Computed values

amorphous HfO2 with 6.7 OH per nm², reaction [C2H5O]* + Hf(NEtMe)4 → NEtMe* + [C2H5O]Hf(NEtMe)3 (Hf(NEtMe)4 = tetrakis(ethylmethylamido)hafnium) at a full inhibitor layer of ethanol (bound by EtOH + OH* → C2H5O* + H2O; 5.9 per nm²), 1.19 nm² cell
functional: rev-vdW-DF2//r²SCAN+rVV10
remark: not checked against measurements; from a constrained structure, not a true saddle; one patch of a glass that a learned potential made
transition-state energy relative to the separated reactants: 2.22 eV